Computed values

CaSc2HfS6 in R3 by r²SCAN -> electron mass (in the ab plane) 4.0 m_e, electron mass (along c) 1.6 m_e
CaV2O5 in Cmcm by r2SCAN+U -> electron mass (along a) 3.1 m_e
C13H16N6O in P-1 by r2SCAN+rVV10 -> electron mass (at 2° from a) 2.5 m_e, electron mass (at 2° from the normal to the ac plane) 12 m_e, electron mass (at 14° from c) 18 m_e
Ag2WTe4O12 in C2/c by r²SCAN -> electron mass (normal to the ab plane) 2.4 m_e, electron mass (along b) 3.2 m_e, electron mass (along a) 6.6 m_e
iron diindium tetraselenide in I-4 by r2SCAN+rVV10 -> electron mass (in the ab plane) 3.0 m_e, electron mass (along c) 1.7 m_e
C18H8CuF4N2O4 in P-1 by r2SCAN+rVV10 -> electron mass (at 10° from c) 33 m_e, electron mass (at 26° from [110]) 40 m_e
Sr4PtTi3O12 in P4/m by r²SCAN -> electron mass (in the ab plane) 0.28 m_e
Bi2CuPaS6 in R3 by r2SCAN+rVV10 -> electron mass (in the ab plane) 16 m_e, electron mass (along c) 7.6 m_e
RbAsS3 in P21 by r2SCAN+rVV10 -> electron mass (at 8° from the normal to the bc plane) 0.60 m_e, electron mass (along b) 0.71 m_e, electron mass (at 8° from c) 0.98 m_e
Na2PtCl2F4 in C2/m by r²SCAN -> electron mass (along b) 3.3 m_e, electron mass (at 14° from c) 17 m_e, electron mass (at 14° from the normal to the bc plane) 37 m_e
Rb3TlNp2Se6 in C2/m by r2SCAN+rVV10 -> electron mass (along b) 6.0 m_e, electron mass (at 20° from [101]) 21 m_e
CrTiWO6 in P42nm by r2SCAN+U -> electron mass (in the ab plane) 1.3 m_e, electron mass (along c) 1.2 m_e
YBiO3 in R-3 by r²SCAN -> electron mass (in the ab plane) 1.4 m_e, electron mass (along c) 0.37 m_e
C18H16O4 in P-1 by r2SCAN+rVV10 -> electron mass (at 19° from the normal to the bc plane) 3.2 m_e, electron mass (at 7° from c) 5.5 m_e
Na5HgF8 in I-4 by r²SCAN -> electron mass (in the ab plane) 23 m_e
Na2VCl4 in Cmmm by r2SCAN+U -> electron mass (along c) 1.5 m_e, electron mass (along a) 4.1 m_e